crystal; space group; system; functional; remark; result; measured
tantalum(IV) carbide; P6₃mc; -; GGA-PBEsol; -; "density 11.64 g/cm³; mean distance to the nearest neighbour 2.069 Å; lattice constant a 3.402 Å; lattice constant c 21.96 Å; mean distance from the Ta site to its 4 nearest neighbours 2.076 Å"; TaC (cubic, Fm-3m): density = 14.4 g/cm³ (theoretical)
NbCrCN; P3m1; -; GGA-PBE; -; "density 7.229 g/cm³; mean distance to the nearest neighbour 2.105 Å; lattice constant a 2.868 Å; lattice constant c 5.512 Å; mean distance from the Cr site to its 6 nearest neighbours 2.077 Å"; -
Sn₂LaTaO₆; R3̄; -; GGA-PBE; -; "density 6.864 g/cm³; mean distance to the nearest neighbour 2.124 Å; lattice constant a 6.324 Å; lattice constant c 13.69 Å; mean distance from the Sn site to its 3 nearest neighbours 2.335 Å"; -
stannite CZGeSe; -; -; r²SCAN; -; "density 5.535 g/cm³; mean distance to the nearest neighbour 2.406 Å; lattice constant a 5.580 Å; lattice constant c 11.20 Å; mean distance from the Se site to its 4 nearest neighbours 2.419 Å"; density = 5.549 g/cm³ (stannite, 300 K, X-ray), a = 5.606 Å (reported as stannite, Cu/Zn disorder likely, X-ray diffraction)
ordered In₀.₅Ga₀.₅N; P6̄m2; -; r²SCAN; -; "density 6.696 g/cm³; mean distance to the nearest neighbour 2.063 Å; lattice constant a 3.573 Å; lattice constant c 4.769 Å; mean distance from the Ga site to its 5 nearest neighbours 2.191 Å"; -
cubic LaAlO3; Pm-3m; -0.8% biaxial strain in the (001) plane; LDA; -; "density 6.835 g/cm³; mean distance to the nearest neighbour 2.016 Å; shortest distance from La to its first shell of neighbours 2.627 Å; longest distance from La to its first shell of neighbours 2.645 Å; strain normal to the (001) plane 0.583 %"; unstrained LaAlO3 (rhombohedral perovskite, R-3c): density = 6.51 g/cm³
FePt₂Mn; Pmmm; -; GGA-PBEsol; not the ground state; "density 15.12 g/cm³; mean distance to the nearest neighbour 2.666 Å; lattice constant a 2.744 Å; lattice constant b 3.682 Å; lattice constant c 5.445 Å; mean distance from the Mn site to its 12 nearest neighbours 2.695 Å"; -
Lu6GaAlC2; P4/mmm; -; GGA-PBEsol; -; "density 9.549 g/cm³; mean distance to the nearest neighbour 2.526 Å; lattice constant a 4.669 Å; lattice constant c 9.339 Å; mean distance from the Lu site to its 2 nearest neighbours 2.334 Å"; -
CsCuF₂; R3̄m; -; GGA-PBE; -; "density 5.354 g/cm³; mean distance to the nearest neighbour 2.526 Å; lattice constant a 3.780 Å; lattice constant c 17.63 Å; mean distance from the Cu site to its 6 nearest neighbours 2.387 Å"; -
GeSSe; P3m1; -; PBE+D3(BJ); -; "density 4.892 g/cm³; mean distance to the nearest neighbour 2.480 Å; lattice constant a 3.508 Å; lattice constant c 5.849 Å; mean distance from the Ge site to its 6 nearest neighbours 2.495 Å"; GeSSe (β): density = 3.6 g/cm³ (after shock compression)
ordered Al₀.₅Ga₀.₅N; P3m1; -; GGA-PBEsol; -; "density 4.740 g/cm³; mean distance to the nearest neighbour 1.911 Å; lattice constant a 3.147 Å; lattice constant c 15.28 Å; mean distance from the Al site to its 4 nearest neighbours 1.905 Å"; -
TaSbS₅; I4mm; -; GGA-PBEsol; -; "density 3.360 g/cm³; mean distance to the nearest neighbour 2.352 Å; lattice constant a 6.058 Å; lattice constant c 12.47 Å; mean distance from the Sb site to its 5 nearest neighbours 2.891 Å"; -